1. Sr2AgBi [Fm-3m]: HSE12s (remark: doubtful: it includes the strain energy of another functional's geometry) energy relative to the P4/mmm (form 1) structure -123.7 meV/atom
2. In2PdRh [No. 225]: vdW-DF-cx (remark: doubtful: it includes the strain energy of another functional's geometry) energy relative to the P4/mmm (form 1) structure 3.66 meV/atom